Crystal	Symmetry	Theory	Result
Sn5MnCl12	C2/m, monoclinic	r2SCAN+U+rVV10	nearest-neighbour Mn–Cl distance 2.57 Å; nearest-neighbour Sn–Cl distance 2.81 Å
CuNaPO4	P21/c, monoclinic	r2SCAN+U	nearest-neighbour P–O distance 1.53 Å; nearest-neighbour Cu–O distance 1.92 Å; nearest-neighbour Na–O distance 2.32 Å
La3CS2	C2/c, monoclinic	DFT (r2SCAN)	nearest-neighbour La–C distance 2.58 Å; nearest-neighbour La–S distance 2.93 Å
C10H8ClN3O4	P-1, triclinic	r2SCAN+rVV10	nearest-neighbour C–H distance 1.08 Å; nearest-neighbour C–O distance 1.22 Å; nearest-neighbour O–N distance 1.24 Å; nearest-neighbour C–N distance 1.29 Å; shortest C–C distance 1.37 Å; nearest-neighbour C–Cl distance 1.69 Å
C6H4F3N	P212121, orthorhombic	r2SCAN+rVV10	nearest-neighbour H–N distance 1.01 Å; nearest-neighbour C–H distance 1.08 Å; nearest-neighbour C–F distance 1.35 Å; nearest-neighbour C–N distance 1.38 Å
CuCrO2	R-3m	r2SCAN+U	nearest-neighbour Cu–O distance 1.84 Å; nearest-neighbour Cr–O distance 1.99 Å
BiSn4	P21/c, monoclinic	r2SCAN+rVV10	shortest Sn–Sn distance 3.08 Å; nearest-neighbour Sn–Bi distance 3.20 Å
Pt3Ti5O	P63/mcm, hexagonal	DFT (r2SCAN)	nearest-neighbour Ti–O distance 2.19 Å; shortest Ti–Ti distance 2.49 Å; nearest-neighbour Ti–Pt distance 2.67 Å